an optimally tuned hybrid (PBE-based) gives BaB4O7 [Pmn21] a short-range HFX fraction α_SR (tuned) of 34.8 % and a spatial spread of the Wannier orbital on which the hybrid functional is tuned of 0.82 Å².

an optimally tuned hybrid (PBE-based) gives InTeF7 [P21] a short-range HFX fraction α_SR (tuned) of 40.4 % and a spatial spread of the Wannier orbital on which the hybrid functional is tuned of 0.64 Å².

an optimally tuned hybrid (PBE-based) gives CuBeInS3 [Cc] a short-range HFX fraction α_SR (tuned) of 25.5 % and a spatial spread of the Wannier orbital on which the hybrid functional is tuned of 4.66 Å².

an optimally tuned hybrid (PBE-based) gives Cs2PdSe4 [C2/m] a short-range HFX fraction α_SR (tuned) of 29.9 % and a spatial spread of the Wannier orbital on which the hybrid functional is tuned of 3.12 Å².

an optimally tuned hybrid (PBE-based) predicts that Li3Cu3V2O8 [Pm] has a short-range HFX fraction α_SR (tuned) of 25.2 % and a spatial spread of the Wannier orbital on which the hybrid functional is tuned of 2.13 Å².

an optimally tuned hybrid (PBE-based) predicts that CaK2Se4Zr [C2/m] has a short-range HFX fraction α_SR (tuned) of 35.5 % and a spatial spread of the Wannier orbital on which the hybrid functional is tuned of 2.51 Å².

an optimally tuned hybrid (PBE-based) predicts that Re2Se3S [P-1] has a short-range HFX fraction α_SR (tuned) of 4.8 % and a spatial spread of the Wannier orbital on which the hybrid functional is tuned of 3.50 Å².

an optimally tuned hybrid (PBE-based) gives vacancy-ordered double perovskite cesium tellurium chloride a short-range HFX fraction α_SR (tuned) of 38.0 % and a spatial spread of the Wannier orbital on which the hybrid functional is tuned of 7.52 Å².

an optimally tuned hybrid (PBE-based) predicts that vacancy-ordered double perovskite Cs2PdBr6 [Fm-3m] has a short-range HFX fraction α_SR (tuned) of 36.0 % and a spatial spread of the Wannier orbital on which the hybrid functional is tuned of 3.38 Å².

an optimally tuned hybrid (PBE-based) gives paraelectric antimony sulfoiodide a short-range HFX fraction α_SR (tuned) of 33.1 % and a spatial spread of the Wannier orbital on which the hybrid functional is tuned of 2.84 Å².

an optimally tuned hybrid (PBE-based) predicts that NaScSe2 [R-3m] has a short-range HFX fraction α_SR (tuned) of 35.5 % and a spatial spread of the Wannier orbital on which the hybrid functional is tuned of 2.44 Å².

an optimally tuned hybrid (PBE-based) predicts that Ca3Ta2O8 [P1] has a short-range HFX fraction α_SR (tuned) of 27.2 % and a spatial spread of the Wannier orbital on which the hybrid functional is tuned of 1.13 Å².